At the r2SCAN+D3(BJ) level, copper antimony ditelluride (CuSbTe<sub>2</sub>) [P-4m2] shows a DOS near E<sub>F</sub> (about ±0.2 eV) of 0.169 states/eV per atom.
At the DFT-PBE level, intermetallic MnFePd<sub>3</sub>Ni<sub>3</sub> [Amm2] (+1.5% [010] uniaxial strain, lateral dimensions fixed) shows a DOS near E<sub>F</sub> (about ±0.2 eV) of 0.712 states/eV per atom, a spin polarization near the Fermi level of -50.67 %, a maximum spin magnetic moment on a single atom of 3.707 μ_B, a strain energy E<sub>s</sub> of 2.137 meV atom⁻¹ and a uniaxial stress (tension positive) of 3.395 GPa.
According to optB88-vdW, WReS<sub>2</sub>Se<sub>2</sub> [P-6m2] has a DOS near E<sub>F</sub> (about ±0.2 eV) of 0.454 states/eV per atom, an arithmetic mean of the Voigt and Reuss shear moduli of 30.64 GPa, an isotropic Young's modulus in the Voigt–Reuss–Hill (VRH) scheme of 76.15 GPa, an elastic stiffness c11 of 164.5 GPa, an elastic stiffness c12 of 21.66 GPa and an elastic stiffness c13 of 21.53 GPa.
At the DFT-r2SCAN level, intermetallic CrFeCoAg [F-43m] (in the CrFeCoZn lattice) shows a DOS near E<sub>F</sub> (about ±0.2 eV) of 0.892 states/eV per atom, a Fermi-surface average of v<sub>F</sub> of 2.127 10⁵ m/s, a spin polarization near the Fermi level of -13.48 % and a maximum spin magnetic moment on a single atom of 3.031 μ_B.
According to DFT-PBEsol, intermetallic Mo<sub>2</sub>IrCo [P3m1] has a DOS near E<sub>F</sub> (about ±0.2 eV) of 0.964 states/eV per atom, a Fermi-surface average of v<sub>F</sub> of 3.519 10⁵ m/s, a spin polarization near the Fermi level of -19.52 % and a maximum spin magnetic moment on a single atom of 0.715 μ_B.
According to DFT-r2SCAN, IrCoAl2 [P4/mmm] (+3.6% uniaxial strain along [001]) has a DOS near E<sub>F</sub> (about ±0.2 eV) of 0.253 states/eV per atom, a Fermi-surface average of v<sub>F</sub> of 6.348 10⁵ m/s, a spin polarization near the Fermi level of 41.47 % and a maximum spin magnetic moment on a single atom of 0.680 μ_B.
At the DFT-PBEsol level, Sr<sub>2</sub>HfMnO<sub>6</sub> (strontium hafnium manganese oxide) [P4/mmm] (-3% [001] uniaxial strain, lateral dimensions fixed) (remark: not the ground state; doubtful) shows a DOS near E<sub>F</sub> (about ±0.2 eV) of 0.197 states/eV per atom and a spin polarization near the Fermi level of 95.87 %.
According to PW91, MgAgAs-type LuAuSn (-0.8% uniaxial strain parallel to [001]) has a DOS near E<sub>F</sub> (about ±0.2 eV) of 0.076 states/eV per atom.